Calculated properties

SiH(NMe2)3 adsorbed on bare MgO(100), coverage 0.71 per nm², intact
functional: RPBE-D3//r2SCAN+rVV10
remark: not checked against measurements
binding energy to the surface (negative if bound): -1.18 eV

hydrogenated amorphous silicon carbonitride (SiCN:H) with 21% H (modelled as Si46N32C26H28), reaction Si-C + HCl → Si-Cl + H-C of one molecule with one Si-C bond, at one 1.96 Å bond picked for a low transition state and as typical, with the attacked Si bonded to 2 N and 2 C, and the leaving C to 1 H and 3 Si at angles of 106°, 114° and 120° to the bond
functional: transition-state theory on r2SCAN+rVV10
remark: not checked against measurements; the glass is a bond-switching model; no tunnelling or back reaction
log10 of the pre-exponential factor in s⁻¹ at 25 °C, including the zero-point contribution: 13.8
log10 of the pre-exponential factor in s⁻¹ at 400 °C, including the zero-point contribution: 13.1
log10 of the pre-exponential factor in s⁻¹ at 900 °C, including the zero-point contribution: 13.0

reaction dmap* → CH3N(CH3)CH2C(CH3)O* + H* on Al/Ni-terminated NiAl(110) precovered with 2.4 dmap per nm², 1.64 nm² cell, dmap: 1-dimethylamino-2-propoxide
functional: rev-vdW-DF2
remark: this method missed its lab check on clean surfaces' barriers; the layer rearranges into a lower form than its reference; the layer has a lower arrangement that the search missed; the layer rearranges into a higher form than its reference, and a lower one may exist
reverse barrier height, E_b,rev, from products at infinite separation on the surface: 0.59 eV

rearranged form of amorphous HfO2 with F, then modified (added HF: 0.8 per nm²), recoil ejection of OH from the surface, individual trajectory after a 11.13 eV surface-normal kick toward the vacuum on OH as a whole, linked to the slab by 2 O–Hf bonds, its O located 2.52 Å below the uppermost atom, 1.19 nm² cell at 0 K
functional: r2SCAN molecular dynamics
remark: a learned potential made the glass
potential energy change at 50.85 fs: 7.14 eV
potential energy change at 64.22 fs: 7.64 eV

a-InZnO (In:Zn = 5:1), O atom (neighbours Zn at 1.86 Å (which has 4 O), Zn at 2.01 Å (5 O), In at 2.12 Å (5 O), In at 2.27 Å (5 O); 2.72 Å from the defect) at an O vacancy (charge 0; the missing O was bonded to 2 In and 2 Zn; nearest metals In at 1.6 Å, Zn at 1.9 Å, In at 2.2 Å, Zn at 2.7 Å and In at 3.8 Å)
functional: LAK ΔSCF on r2SCAN geometries
remark: not checked against measurements; a learned potential made the glass; it may ionize in a larger cell
O 1s core-level binding energy shift relative to the O average in the defect-free film: 0.35 eV

theta-Al2O3, vacancy-Hf pair (V_O–Hf_Al), charge 0, spin 1/2, on the Al site with 6 O at a mean 1.93 Å and the O site with 3 Al at a mean 1.79 Å, about Cs symmetry, nucleus: Al with 6 O at 1.86 to 2.02 Å, 3.21 Å from the atom with the most spin, mean of 2 alike
functional: DD-PBE0 on HSE06 geometries
quadrupole coupling constant C_Q(²⁷Al): 3.40 MHz
net unpaired spin inside the atomic Voronoi polyhedron: 0.002 electrons

hexagonal SiC (4H, P6₃mc) containing 7.6×10²⁰ Se atoms/cm³ in place of 1.56% of the Si atoms, periodically repeated neutral dopants, k site coordinated by 4 C, r2SCAN lattice constants of the pristine host, site symmetry 3m, no SOC
functional: r²SCAN
remark: not checked against measurements; another form is close in energy, and other methods may prefer it
doped-to-undoped conduction band velocity ratio at the filling level for one electron per dopant, corrected for supercell band folding: 0.83
conduction-band unfolding weight at the nominal Fermi energy for one electron per impurity: 79 %
projection of the conduction band onto Se atoms at the Fermi energy for one electron per dopant atom: 14 %
fraction of the conduction band on the replaced host atom prior to doping, at the filling level for one electron per dopant: 0.9 %

reaction Si2H6* → 2 SiH3* on Ir(111) precovered with 2.5 Me-amd per nm², 1.61 nm² cell, Me-amd: N,N'-dimethylacetamidinate
functional: r2SCAN+rVV10//rev-vdW-DF2
remark: the same calculation in rev-vdW-DF2 missed its lab check on clean surfaces' barriers; the path may rise further; any barrier to entering the layer is left out; only an estimate, as no saddle converged
E_a,app (from the gas-phase reactant): -0.02 eV

magnesium interstitial in amorphous Ga2O3, in charge state +2, E_F = (E_VBM + E_CBM)/2, averaged over the most favourable site per cell
functional: r²SCAN
remark: not checked against measurements; a learned potential made the glass
solution energy referenced to bulk Mg: -4.97 eV
solution energy referenced to the isolated Mg atom: -6.68 eV

β-Ga2O3 in C2/m, Ir on Ga's site, charge +1, spin 1/2, on the Ga site with 6 O at a mean 2.00 Å, about Cs symmetry, nucleus: Ga with 6 O at 1.91 to 2.14 Å, 3.13 Å from the atom with the most spin, mean of 2 alike
functional: r2SCAN on HSE06 geometries
⁶⁹Ga quadrupolar coupling constant C_Q: 10.6 MHz
net unpaired spin inside the atomic Voronoi polyhedron: 0.002 electrons

bare (10-10) face of AlN, F atom (bonded to Al of the surface; the lower in binding energy of 2 such) of reacted MoF6 (split into F4Mo (on Al and N) and 2 × F (on Al)), adsorbate coverage of 1.08 per nm²
functional: HSE06 ΔSCF on r2SCAN+rVV10 geometries
remark: its lab check passed, but had no case like this; other products may be lower
E_B(F 1s) (adsorbate-free surface E_vac = 0, calibrated to one experimental line): 688.28 eV

ZnO in P63mc, wurtzite phase, tensile loading in the [0001] direction under 8 GPa constant confining pressure, remaining stresses relaxed, stress and strain measured from the hydrostatically compressed state
functional: r²SCAN
length of the most stretched Zn–O bond at 25% tensile strain: 2.426 angstrom

ScN in Fm-3m, sheared along [11-2] on (111), cell otherwise free to relax
functional: r²SCAN
remark: past the first instability in r2SCAN
shortest Sc–N bond length at peak stress among bonds present in the unstrained crystal: 1.99 angstrom
largest separation of initially neighbouring scandium and nitrogen atoms at the highest stress reached: 2.65 angstrom

one Sr atom on suspended single-layer 1H-MoSe2 with two vertically aligned Se vacancies, one per face
functional: r2SCAN+rVV10
remark: not checked against measurements; assumes that the spin changes freely
out-of-plane migration barrier through the layer from the landing site: 4.03 eV

cubic GaP, He_i migration, path: the lowest for long-range travel, charge 0
functional: r²SCAN
remark: not checked against measurements
energy barrier to migration with the cell volume changed hydrostatically by -1.5%: 0.797 eV
energy barrier to migration with the cell volume changed hydrostatically by +1.5%: 0.756 eV
minimum hopping barrier among orientations at ε_biaxial = -2% in the (001) plane: 0.801 eV
minimum hopping barrier among orientations at ε_biaxial = +2% in the (001) plane: 0.740 eV
migration energy at -1% strain under uniaxial stress along [110], most favorable orientation: 0.763 eV
migration energy at +1% strain under uniaxial stress along [110], most favorable orientation: 0.749 eV

the reaction Cu(dmap)2* → Cu(dmap)* + dmap* on Al-terminated θ-CuAl2(001) precovered with 10.9 O per nm², 1.83 nm² cell, dmap: 1-dimethylamino-2-propoxide
functional: RPBE//rev-vdW-DF2
remark: the surface itself rearranges; the layer rearranges into a lower form than its reference; the layer has a lower arrangement that the search missed; the layer rearranges into a higher form than its reference, and a lower one may exist
reverse barrier height, E_b,rev, from products at infinite separation on the surface: 2.96 eV

the reaction Sc(acac)3(g) + SiH3Cl(g) → ScSi(s) + 9/4 CH3C(O)CHCCH2(g) + 15/4 CO(g) + 19/4 H2(g) + HCl(g), acac: acetylacetonate
functional: rev-vdW-DF2
remark: this method missed its lab check, putting depositions too far uphill
ZPE-uncorrected reaction energy (electronic energies only): 15.43 eV
free energy change of the reaction at 200 °C, 1 bar of each gas: 7.20 eV
free energy change of the reaction at 300 °C, 1 bar of each gas: 5.76 eV
free energy change of the reaction at 400 °C, 1 bar of each gas: 4.31 eV

amorphous In-Ga-Zn oxide (In:Ga:Zn = 1:2:1), Ga atom (bonded to 4 O at 1.83 to 1.90 Å), defect-free, quenched sample 5
functional: r²SCAN
remark: such values missed their lab check; a learned potential made the glass
⁷¹Ga quadrupole coupling constant (C_Q): 12.6 MHz
η (EFG): 0.28

LaCl3 surface with (10-10) orientation, reaction La(C2H5)3* → La vacancy + La(C2H5)3(g) at a top La atom (originally bonded to 8 Cl), lateral cell area of 1.96 nm²
functional: r2SCAN+rVV10
remark: not checked against measurements
ΔE_des of the etch product: 3.97 eV

a-GaZnO (Ga:Zn = 2:1), O atom (neighbours Ga at 1.85 Å (which has 5 O), Zn at 1.88 Å (4 O), Zn at 1.95 Å (4 O)), no defects, quench #7
functional: LAK ΔSCF on r2SCAN geometries
remark: not checked against measurements; a learned potential made the glass
O 1s core-level binding energy shift relative to the O average in the defect-free film: -0.84 eV

P42/nmc ZrO2 containing 3.12 cation% Mg, compensating O vacancies on 1.56% and further uncompensated O vacancies on 1.56% of the O sites, 0 GPa, Zr31MgO62 quasirandom supercell, single configuration
functional: r2SCAN+rVV10
remark: not checked against measurements
computed bandgap (counting any defect levels): 1.36 eV

GaAl7N8 in Cm, Li on Ga's site, an ordered alloy
functional: r2SCAN with HSE06 band edges
remark: a further charge may be stable
highest thermodynamically stable charge state: 0.00 e
lowest thermodynamically stable charge state: -2 e

gaseous CoCp(CO)(NMe3)⁺, doublet, cation of: carbonyl(cyclopentadienyl)(trimethylamine)cobalt
functional: B2GP-PLYP-D3(BJ)//ωB97X-D3(BJ)
remark: spin-contaminated
electronic spin-state splitting E_quartet − E_doublet: 0.65 eV

Ru36Mo24N40 with an amorphous structure, from a melt-quench simulation
functional: r2SCAN on PBEsol geometries
remark: some light atoms bonded to each other; not fully relaxed; a learned potential made the glass
DOS at the Fermi level: 0.55 states/(eV atom)

F transfer to the surface (NbF5* → NbF4* + F*) on the Si-terminated NbSi2(10-12) slab with a preadsorbed Cl layer of 7.8 atoms nm⁻², simulation cell of 1.53 nm² in the surface plane
functional: r2SCAN+rVV10//rev-vdW-DF2
remark: the same calculation in rev-vdW-DF2 missed its lab check on clean surfaces' barriers; the layer has a lower arrangement that the search missed; the surface itself rearranges; counts from the reactant's rearranged layer; any barrier to entering the layer is left out
E_a,app (from the gas-phase reactant): -0.34 eV

cubic Y2O3, H-H pair (H_i–H_i), charge -1, spin 1/2, about C3 symmetry, nucleus: O with 4 Y at 2.26 to 2.35 Å and 1 H at 2.40 Å, 2.4 Å from the atom with the most spin, mean of 3 alike
functional: r2SCAN on HSE06 geometries
remark: this charge is never the stable one; in a test radical the isotropic part was over 25% off the all-electron value
isotropic ¹⁷O HFCC: -24.4 MHz
¹⁷O dipolar hyperfine coupling T (A∥ = a_iso + 2T): -14.0 MHz

gas-phase reaction [CaMe2]2 → 2 CaMe2
functional: a collision-limit estimate on CCSD(T)//PBE0-D3(BJ)
remark: not checked against measurements
upper limit of log10 k∞ (k∞ in s⁻¹) at 200 °C: -5.1
upper limit of log10 k∞ (k∞ in s⁻¹) at 300 °C: -0.9
upper limit of log10 k∞ (k∞ in s⁻¹) at 400 °C: 2.1

α-cristobalite SiO2(101) at a hydroxyl coverage of 4.9 nm⁻² (one OH per silanol Si), reaction O-GaMe2* + N2O → O-GaMe(OMe)* + N2 (oxidant's insertion; following O-H* + GaMe3 → O-GaMe2* + CH4; the grafted Ga is bonded to one O and one OH of the surface), periodic cell with a 1.63 nm² cross section
functional: r2SCAN+rVV10
q_Hirshfeld(reacting C) at the TS: -0.16 e
q_Hirshfeld(reacting N) at the TS: 0.12 e
q_Hirshfeld(reacting O) at the TS: -0.15 e
vacuum-aligned highest occupied eigenvalue of the slab in the final state without any gas-phase product: -6.71 eV
post-reaction slab LUMO (vs. vacuum, any volatile product removed): -1.38 eV

a parallel bilayer of GaSe in AbbA BccB stacking, under a vertical pressure of 1 GPa, sites lettered from the bottom, anions in capitals
functional: r2SCAN+rVV10
remark: not checked against measurements
computed bandgap: 1.96 eV

amorphous indium gallium zinc oxide with an atomic ratio of In:Ga:Zn = 2:1:2, O atom (bonded to 2 In and 1 Zn; 3.95 Å from the defect) at interstitial H (charge -1; as a hydroxyl; nearest metals In at 2.6 Å, In at 2.7 Å, Ga at 2.7 Å, In at 2.8 Å and In at 3.0 Å)
functional: r²SCAN
remark: not checked against measurements; a learned potential made the glass; it may ionize in a larger cell; metals trap two of the electrons, and in HSE06 such forms are almost never as stable as charge +1; includes a lasting rearrangement of the glass; without the cell's charged background, about 0.2 eV higher per unit of positive charge; with the core hole its sign may differ
initial-state O 1s core-level shift (CLS) from the mean O binding energy in the defect-free film: 0.36 eV
O 1s binding energy shift in the initial-state approximation, relative to the same atom without the defect: 0.24 eV

HfZrO4 in Pc, C on O's site next to La on Hf's site, polar orthorhombic phase, Hf and Zr in alternate (001) planes, charge 0, spin 1/2, on the O site with 2 Hf and 2 Zr at a mean 2.19 Å, about C1 symmetry, nucleus: C with 1 O at 1.40 Å, 2 Zr at 2.15 to 2.59 Å, 1 Hf at 2.17 Å and 1 La at 2.58 Å, part of the defect and with the most spin
functional: PBEsol on HSE06 geometries
remark: this charge is never the stable one
A_iso(¹³C): 28.4 MHz
dipolar ¹³C hyperfine coupling constant T (A∥ = a_iso + 2T): 48.2 MHz
net unpaired spin inside the atomic Voronoi polyhedron: 0.529 electrons

an O vacancy with added N near the interface of amorphous HfO2 on amorphous SiO2 (model 2), 0.3 Å into the amorphous HfO2 from interface 1
functional: TASK
remark: one site in one model; shallow levels aren't counted; the passivant doesn't stay bonded at the defect; includes a wider rearrangement of the stack; a more oxidized form may be more stable; its depth differs with its charge
equilibrium trap charge state with E_F at E_v of a-HfO2: 5 e
thermodynamically stable charge state for E_F at the a-HfO2 CBM: -1 e